First-principles data

With MACE-MPA-0 (machine-learned potential), we obtain for CaIrRhO6 in P312 (on the lattice of BaIrRhO6) a lowest ω_opt(Γ) (< 0 if imaginary) of -107.6 1/cm.
With PBEsol, we obtain for Ga5P2As3 in C2 a lowest ω_opt(Γ) (< 0 if imaginary) of 93.10 1/cm.
With PBEsol, we obtain for V4ZnAlN2 in P-6m2 a lowest ω_opt(Γ) (< 0 if imaginary) of 97.39 1/cm, a phonon-limited in-plane resistivity ρ_ab at 300 K of 23.14 μΩ·cm, an e-ph resistivity at 300 K (I ∥ c) of 43.17 μΩ·cm, an e-ph coupling constant of 0.352 and an electronic mean free path at T = 300 K of 4.666 nm.
Calculations on Ti5TaAl2C4 in P-3m1 with PBEsol yield a lowest ω_opt(Γ) (< 0 if imaginary) of 66.81 1/cm, a phonon-limited in-plane resistivity ρ_ab at 300 K of 20.97 μΩ·cm, an e-ph resistivity at 300 K (I ∥ c) of 55.26 μΩ·cm, an e-ph coupling constant of 0.223 and an electronic mean free path at T = 300 K of 8.810 nm.
With HISS, we obtain for SbRh3 in No. 221 (under biaxial strain of +1.2% in the (001) plane) a lowest ω_opt(Γ) (< 0 if imaginary) of 121.5 1/cm.
With SevenNet-l3i5 (machine-learned potential), we obtain for Sc2SbBi in No. 194 (under biaxial strain of +1.5% in the (0001) plane) a lowest ω_opt(Γ) (< 0 if imaginary) of 47.14 1/cm.
Calculations on LiSn2I5 in C2 with SevenNet-0 (machine-learned potential) yield a lowest ω_opt(Γ) (< 0 if imaginary) of -42.14 1/cm.
Calculations on Al3PSb2 in No. 156 (-1.6% [0001] uniaxial strain) with PBEsol yield a lowest ω_opt(Γ) (< 0 if imaginary) of 34.65 1/cm, a mean κ_lat (T = 300 K) of 18.49 W/(m·K), a basal-plane (⊥ c) lattice thermal conductivity at T = 300 K of 21.15 W/(m·K) and an isotropic average of the lattice thermal conductivity tensor at 300 K in the absence of isotopic disorder of 18.72 W/(m·K).
Calculations on Al2In2PAsSb2 in No. 42 (+2% [100] uniaxial strain) with PET-OMat-S (machine-learned potential) yield a lowest ω_opt(Γ) (< 0 if imaginary) of 58.94 1/cm.
With PBEsol, we obtain for ordered MgS0.25Se0.75 in No. 221 a lowest ω_opt(Γ) (< 0 if imaginary) of 80.41 1/cm, a mean κ_lat (T = 300 K) of 8.646 W/(m·K) and an isotropic average of the lattice thermal conductivity tensor at 300 K in the absence of isotopic disorder of 8.802 W/(m·K).
Calculations on ordered Zn0.8Hg0.2Te in No. 160 with MACE-MPA-0 (machine-learned potential) yield a lowest ω_opt(Γ) (< 0 if imaginary) of 22.83 1/cm.
Calculations on BaCuGa3 in No. 107 with PBEsol yield a lowest ω_opt(Γ) (< 0 if imaginary) of 81.59 1/cm, a phonon-limited in-plane resistivity ρ_ab at 300 K of 19.09 μΩ·cm, an e-ph resistivity at 300 K (I ∥ c) of 30.55 μΩ·cm, an e-ph coupling constant of 0.546 and an electronic mean free path at T = 300 K of 6.462 nm.